Calculated properties

AM05 predicts that orthorhombic Ba$_2$LiAuIn$_4$ [No. 38] has a density of states within about 0.2 eV of the Fermi energy of 0.510 states/eV per atom.